## V4Al3 in #139
vdW-DF-cx results
average DOS within approximately ±0.2 eV of the Fermi level: 0.627 states/eV per atom

## LaYInGa in P4mm
rSCAN results
average DOS within approximately ±0.2 eV of the Fermi level: 0.552 states/eV per atom
average electron speed at the Fermi level: 4.217 10⁵ m/s

## ReSSe in #164
r2SCAN+rVV10 results
average DOS within approximately ±0.2 eV of the Fermi level: 0.612 states/eV per atom

## Ni2CuAl2 in #156
MS-PBEl results
average DOS within approximately ±0.2 eV of the Fermi level: 0.538 states/eV per atom

## MgScZnNi in #216
SOGGA results
average DOS within approximately ±0.2 eV of the Fermi level: 0.633 states/eV per atom
average electron speed at the Fermi level: 5.077 10⁵ m/s

## PdGa5 in #189
PBEsol results
remark: doubtful
average DOS within approximately ±0.2 eV of the Fermi level: 0.344 states/eV per atom

## V2Ru in #164
r2SCAN results
average DOS within approximately ±0.2 eV of the Fermi level: 0.510 states/eV per atom

## Si7C in #115, at 15 gigapascals
GFN1-xTB (tight binding) results
average DOS within approximately ±0.2 eV of the Fermi level: 0.051 states/eV per atom